Computed values

[r²SCAN+U] SnMnRb2O4 (I-4): m_e* (DOS) = 0.40 mₑ, effective DOS N_c (T = 300 K) = 6.4e+18 per cm³, energy separation to the next conduction band of the same spin = 1.69 eV, effective mass of a hole (m*_h) = 9.3 mₑ, density-of-states mass m_d* for holes = 8.0 mₑ, valence band effective density of states N_v at 300 K = 5.7e+20 per cm³
[DFT (r2SCAN)] Al3AuZr3Si2 (P-62m): Fermi-level density of states = 0.58 per eV per atom